IGZO in P2/m, monoclinic, missing Ga atom (VGa), ordered cations, spin moment of 1 μB in the 0 charge state and 0 μB in the -1 charge state by r2SCAN meta-GGA (remark: one charge is never the lowest (negative U); the same atoms are lower as another defect; the spin is unsure; this method missed its lab check) => acceptor ionization energy (-1/0) 0.82 eV, (-1/0) level's depth below the conduction band minimum 0.97 eV
ring-opening reaction of cyclo[CCCH₂CH₂CCCHCH]* to adsorbed CCH₂CH₂CCCHCHC over Ru(0001) by optB88-vdW//rev-vdW-DF2 (remark: not checked against measurements) => energy change of the surface reaction, each species adsorbed on its own -0.79 eV
reaction star-C4* → CCC* + C* on Si-terminated tetragonal WSi2(112), star-C4: three bare carbon atoms around a fourth by rev-vdW-DF2 (remark: the surface itself rearranges) => C–C distance at the transition state (breaking bond) 2.13 Å, magnitude of the TS imaginary frequency with the slab atoms held fixed 376 cm⁻¹, net QTAIM charge on the adsorbate in the transition state -4.44 e, ZPE correction to the forward barrier -0.06 eV
aqueous cleavage of the Ge-Ge bond of GeH2(GeH3)-GeH3 (a cluster model of germanium) by F⁻ with NH4⁺, extra explicit H2O: 3, etchant: 1 mol/L, preassociated, pathway: direct, no adduct by r²SCAN-D4/SMD//B3LYP-D4 (remark: this method missed its lab check) => G_rel of the reactant complex (RC) at 25 °C, with the infinitely separated reactants set to zero 24.6 kJ/mol, Gibbs energy of the first intermediate relative to the separated reactants (with the bond broken and a new group on the center, 25 °C) 139.9 kJ/mol, G_rel of intermediate 2 after bond scission and attachment of a new group to the center (25 °C, reference: separated reactants) 141.5 kJ/mol, ΔG(TS3, H transfer) vs. separated reactants at 25 °C 144.8 kJ/mol, relative Gibbs energy of the post-reaction complex (25 °C, separated reactants as zero) 70.7 kJ/mol
the product complex of the gas-phase ligand exchange AlH(CH3)2 + AlI3 → AlH(CH3)I + Al(CH3)I2, singlet by r²SCAN-D4//ωB97X-D3(BJ) (remark: not checked against measurements) => enthalpy change from the free reactants at 298 K -149.7 kJ/mol
monoclinic HfO2 in P21/c, F on O's site next to N on O's site, charge +1, spin 1/2, on the O site with 3 Hf at a mean 2.08 Å and the O site with 3 Hf at a mean 2.08 Å, about C1 symmetry, nucleus: Hf with 5 O at 2.06 to 2.19 Å, 1 N at 2.10 Å and 1 F at 2.17 Å, 2.1 Å from the atom with the most spin by HSE06 hybrid DFT (remark: this charge is never the stable one) => ∫(ρ↑ − ρ↓) dV over the atom's Voronoi cell 0.011 electrons, local s-channel spin population (PAW-sphere projection) -0.001 electrons, PAW-sphere p spin population of the atom 0.001 electrons, d-orbital spin population in the atom's PAW sphere 0.005 electrons
gas-phase dissociation SnMeCl3 → SnCl3 + CH3 by ωB97M-V//ωB97X-D3(BJ) (remark: not checked against measurements) => BDE(0 K) 2.92 eV
Al substituting for Hf at the 180° domain wall on (010) in ferroelectric orthorhombic (Pca2_1) HfO₂, with the tetragonal pattern reversed and the polar layers in register, which is locally Pbca, charge -1, defect at (0, 0, 0) of the non-polar parent's cell, one defect per 53 Å² of wall, wall moving with oxygen staying in its cation tetrahedron by LDA on r²SCAN+rVV10 geometries (remark: not checked against measurements; uncorrected for its images' field, which can attract the wall) => Ea for the wall step through the defect, easier direction 1.744 eV, energy barrier for the domain wall to step through the defect in the harder direction 1.923 eV, Ea for domain-wall motion past the defect (overall, easy direction) 1.985 eV, overall DW propagation barrier across the defect site (harder direction) 1.985 eV
clean GaAs(001)-c(4×4)α, reaction PH3(g) → PH2* + H* (dissociative adsorption; PH2 goes to the Ga atom and H to the As atom) at the two atoms of one dimer (bare Ga and bare As), the dimer is the middle one of its block, 1.28 nm² cell by HSE06-D3(BJ)//r²SCAN+rVV10 (remark: not checked against measurements) => adsorption energy before reaction, E(adsorbed) − E(separated) -0.91 eV, reaction energy ΔE, separated reactants → product -0.59 eV
Σ9(221)[1-10] STGB in CsCl-type RuAl with S substituted for Ru, solute coverage 1.25 atoms/nm² by RPBE (remark: not checked against measurements) => segregation energy from the same sort of site in bulk RuAl (negative if bound) at the most stable site -1.67 eV
surface reaction SiH₂_ads → SiH_ads + H_ads on single-crystal W(110) by harmonic transition-state theory on r²SCAN+rVV10//rev-vdW-DF2 (remark: the same calculation in rev-vdW-DF2 missed its lab check on barriers) => log₁₀ of the forward rate constant kf (s⁻¹) at 200 °C 12.8, log₁₀ of the forward rate constant kf (s⁻¹) at 300 °C 12.8, log₁₀ of the forward rate constant kf (s⁻¹) at 400 °C 12.8, log10 of the reverse rate constant in s⁻¹ at 300 °C, per site at unit coverages 8.7
methylated amorphous SiO₂ with 2.8 Si-CH₃/nm² and 1.4 OH/nm² (model of SiOCH), reaction O-H* + MoCl5 → O-MoCl4* + HCl at a full inhibitor layer of bis(dimethylamino)dimethylsilane (bound by SiMe2(NMe2)2 + H* → SiC4H12N* + C2H7N; 0.7 per nm²), lateral cell area: 1.45 nm² by HSE06-D3(BJ)//r²SCAN+rVV10 (remark: not checked against measurements; its electronic state is in doubt; one patch of a glass that a learned potential made; the adsorbed precursor is ionized, so this holds only at about one per cell; the slab may have a lower form) => activation barrier relative to the adsorbed state 2.60 eV
atomistic model 2 of the all-amorphous SiO₂-on-InGaZnO₄ stack, Si atom (bonded to 3 O at 1.63 to 1.64 Å and 1 N at 1.70 Å; bonded to the added N; 5.7 Å into the amorphous SiO2 from the interface) at an O vacancy with added NH (charge 0; 6.3 Å into the amorphous SiO2 from the interface) in a stack by PBEsol ΔSCF on HSE06 geometries (remark: atoms' shifts narrowly missed their lab check; one small model of the interface; the frozen core made Si's shifts 12% too large in test molecules) => Si 2p core-level shift with respect to the mean binding energy in the interior of a-SiO₂ without the defect -0.13 eV, initial-state contribution to the Si 2p core-level shift relative to the mean line position inside defect-free amorphous SiO₂ -0.02 eV, final-state shift ΔEFS(Si 2p) vs. the mean line inside a-SiO₂ without the defect -0.11 eV
gas-phase dissociative ionization e⁻ + AlMe3(py) → AlMe2(py)⁺ + CH3 + 2 e⁻, py: pyridine by r²SCAN-D4//ωB97X-D3(BJ) (remark: not checked against measurements) => thermodynamic energy threshold E_thr at 0 K 7.89 eV
gas-phase reaction La(NEt2)3 → La(NEt2)2 + NEt2 by a collision-limit estimate on PBE0-D3(BJ) (remark: not checked against measurements) => maximum possible log10 k∞ at 200 °C, k∞ in s⁻¹ -15.1, maximum possible log10 k∞ at 300 °C, k∞ in s⁻¹ -8.9, maximum possible log10 k∞ at 400 °C, k∞ in s⁻¹ -4.6
c-silicon, C–vacancy pair (VSi–CSi), +1 charge state, S = 1/2, near-C3v symmetry by HSE06 hybrid DFT (remark: sensitive to the k-mesh) => combined contribution of all carbon atoms to the net spin magnetisation 0.56 electrons, combined contribution of all silicon atoms to the net spin magnetisation 0.44 electrons